amorphous InGaZnO4 of low density (4.75 g/cm³), Zn atom (bonded to 4 O; 2.62 Å from the defect) at an O vacancy (charge 0; the missing O was bonded to 2 Ga and 1 Zn; nearest metals Ga at 2.1 Å, Ga at 2.4 Å, Zn at 2.6 Å, In at 3.6 Å and In at 3.6 Å) by r2SCAN (remark: not checked against measurements; a learned potential made the glass; with the core hole its sign may differ) -> initial-state contribution to the Zn 1s binding energy shift from the average over Zn atoms in the defect-free film 0.45 eV, change in the atom's initial-state Zn 1s binding energy on introducing the defect 0.30 eV